First-principles data

HSE06 + transition-state theory with r2SCAN prefactors predicts that low-density a-InGaZnO₄ (5.53 g/cm³) with interstitial H (structure 1, 168 atoms per cell) (remark: a learned potential made the glass; the activation energy is too high, to judge by measurements) has a log₁₀(D / cm² s⁻¹) at 100 °C for EF = E_CBM, including trapping at q = -1 of -16.6, a log₁₀(D / cm² s⁻¹) at 200 °C for EF = E_CBM, including trapping at q = -1 of -13.2, a log₁₀(D / cm² s⁻¹) at 300 °C for EF = E_CBM, including trapping at q = -1 of -11.1 and a log₁₀(D / cm² s⁻¹) at 400 °C for EF = E_CBM, including trapping at q = -1 of -9.6.